Simulation summary

AgGa$_2$AsSe$_2$ in I-4m2, #119 | strained cells' stresses (r2SCAN) | longitudinal elastic stiffness given to AMSET: 94 GPa
zincblende beryllium selenide in F-43m, #216 | strained cells' stresses (r2SCAN+rVV10) | longitudinal elastic stiffness given to AMSET: 158 GPa
K2Mg3SiP4 in Ibam, temperature: 900, bands: hse06, carriers: holes, doping: 19 | strained cells' stresses (r2SCAN) | longitudinal elastic stiffness given to AMSET: 46 GPa
CuGa$_3$P$_2$Se$_2$ in Fmm2, #42, temperature: 600, bands: hse06, carriers: holes, doping: 19 | strained cells' stresses (r2SCAN) | longitudinal elastic stiffness given to AMSET: 135 GPa
AcAs in Fm-3m, #225 | strained cells' stresses (r2SCAN) | longitudinal elastic stiffness given to AMSET: 118 GPa
CaPo (calcium polonide) in Fm-3m, #225 | strained cells' stresses (r2SCAN) | longitudinal elastic stiffness given to AMSET: 66 GPa
SiTeS in Pbcm, #57, temperature: 600, bands: hse06, carriers: electrons, doping: 19 | strained cells' stresses (r2SCAN) | longitudinal elastic stiffness given to AMSET: 17 GPa
BiInTe in Pnma | strained cells' stresses (r2SCAN+rVV10) | longitudinal elastic stiffness given to AMSET: 45 GPa
Cu2Ta4O11 in C2/c | strained cells' stresses (r2SCAN) | longitudinal elastic stiffness given to AMSET: 255 GPa
Zn5In2Te8 in C2, temperature: 900, bands: hse06, carriers: electrons, doping: 19 | strained cells' stresses (r2SCAN+rVV10) | longitudinal elastic stiffness given to AMSET: 69 GPa
SrW$_2$O$_6$ in C2/m, #12 | strained cells' stresses (r2SCAN) | longitudinal elastic stiffness given to AMSET: 178 GPa
spinel CdSc$_2$Se$_4$ | strained cells' stresses (r2SCAN+rVV10) | longitudinal elastic stiffness given to AMSET: 95 GPa
GeSi$_2$S$_6$ in C2/c, #15 | strained cells' stresses (r2SCAN+rVV10) | longitudinal elastic stiffness given to AMSET: 61 GPa
In2O(PO4) in P-1 | strained cells' stresses (r2SCAN+rVV10) | longitudinal elastic stiffness given to AMSET: 174 GPa
tetradymite-type Sb$_2$Te$_2$S, temperature: 600, bands: hse06, carriers: holes, doping: 19 | strained cells' stresses (r2SCAN) | longitudinal elastic stiffness given to AMSET: 41 GPa
RhTe$_6$Br$_3$ in R-3c, #167 | strained cells' stresses (r2SCAN+rVV10) | longitudinal elastic stiffness given to AMSET: 36 GPa
ZnAlON in Pmc2$_1$, #26 | strained cells' stresses (r2SCAN) | longitudinal elastic stiffness given to AMSET: 259 GPa
SrAgTeF in P4/nmm, #129 | strained cells' stresses (r2SCAN) | longitudinal elastic stiffness given to AMSET: 82 GPa
MgHg$_2$Te$_3$ in Cc, #9 | strained cells' stresses (r2SCAN+rVV10) | longitudinal elastic stiffness given to AMSET: 58 GPa
BaZn$_2$Si$_2$O$_7$ in Cmcm, #63 | strained cells' stresses (r2SCAN) | longitudinal elastic stiffness given to AMSET: 137 GPa
ZnAlAsS in R3m, temperature: 900, carriers: electrons, doping: 19 | r2SCAN meta-GGA | longitudinal elastic stiffness given to AMSET: 128 GPa
ordered CdTe$_{0.8}$S$_{0.2}$ in R3m, #160 | strained cells' stresses (r2SCAN) | longitudinal elastic stiffness given to AMSET: 62 GPa
wurtz-stannite Li$_2$CdSnS$_4$ | strained cells' stresses (r2SCAN) | longitudinal elastic stiffness given to AMSET: 62 GPa
RhSnS in P2$_1$/c, #14 | strained cells' stresses (r2SCAN+rVV10) | longitudinal elastic stiffness given to AMSET: 231 GPa